1. Sn$_2$AsS (R$\bar{3}$m, rhombohedral): DFT (PBEsol) average volume per atom 23.3 Å3/atom
2. K$_3$MgCdBiO$_6$ (C2, monoclinic): DFT (PBEsol) Hill shear modulus 45.02 GPa, Young's modulus (Voigt–Reuss–Hill average) 114.5 GPa, Hill-averaged Poisson ratio 0.272, longitudinal wave speed c$_L$ in a polycrystal 5.166 km s⁻¹, transverse acoustic velocity v$_T$ in polycrystalline form 2.891 km s⁻¹
3. Ta$_3$W$_6$NbMo$_2$ (Immm, orthorhombic): DFT (r2SCAN) near-Fermi-level density of states (DOS, window half-width ≈ 0.4 eV) 0.474 states/eV per atom, frequency of the highest optical mode at Γ in the computed cell 260.4 cm⁻¹, mixing energy relative to TaW$_2$Mo and TaW$_2$Nb in the Immm structure -5.725 meV/atom
4. SnSi$_3$ (P$\bar{4}$m2, tetragonal), at 1 GPa: vdW-DF-C09 average volume per atom 23.5 Å3/atom
5. LaNiBi (P63/mmc): hybrid DFT (HSE06) near-Fermi-level density of states (DOS, window half-width ≈ 0.2 eV) 0.325 states/eV per atom, Hill shear modulus 28.78 GPa, Young's modulus (Voigt–Reuss–Hill average) 76.95 GPa, elastic modulus C$_{11}$ 127.3 GPa, elastic modulus C$_{12}$ 89.99 GPa, elastic modulus C$_{13}$ 49.97 GPa
6. FrPdH (Cmcm, orthorhombic): BEEF-vdW conduction-band effective mass 0.54 m0
7. Ti$_4$NiGaC$_2$ (P$\bar{6}$m2, hexagonal): DFT (PBEsol) near-Fermi-level density of states (DOS, window half-width ≈ 0.2 eV) 0.498 states/eV per atom, Hill shear modulus 92.60 GPa, Young's modulus (Voigt–Reuss–Hill average) 234.3 GPa, elastic modulus C$_{11}$ 301.9 GPa, elastic modulus C$_{12}$ 84.43 GPa, elastic modulus C$_{13}$ 113.5 GPa
8. CdMgS$_2$ (Pmn2$_1$, orthorhombic): r2SCAN+D3(BJ)-ATM average volume per atom 23.7 Å3/atom
9. BAl$_6$P$_6$As (R3m, rhombohedral): revPBE0 (remark: without LO-TO splitting) highest Γ-point phonon frequency 726 cm⁻¹
10. Mg$_2$PbGeBi$_4$ (I$\bar{4}$, tetragonal): r2SCAN+D3(BJ) average volume per atom 36.2 Å3/atom
11. YTeI (P4/nmm, tetragonal): MS2 formation energy from the elements -1.28 eV atom⁻¹
12. half-Heusler MgPtSb: HSE12 near-Fermi-level density of states (DOS, window half-width ≈ 0.2 eV) 0.331 states/eV per atom, mean Fermi velocity ⟨v$_F$⟩ 10.04 10⁵ m/s
13. LaPd$_4$Al$_3$ (R$\bar{3}$m, rhombohedral): HISS softest optical mode frequency at q = 0 (negative if unstable) 77.13 cm⁻¹
14. HfZr$_3$Pt$_2$N$_2$ (P3m1, trigonal): HISS near-Fermi-level density of states (DOS, window half-width ≈ 0.2 eV) 0.544 states/eV per atom
15. WRuCoNi (Pmmm, orthorhombic), +1% biaxial strain in the (001) plane: DFT (PBEsol) (remark: without LO-TO splitting) highest Γ-point phonon frequency 265 cm⁻¹
16. TlAlPAs (Cm, monoclinic): GW (G₀W₀@r2SCAN) theoretical minimum vertical band gap 0.891 eV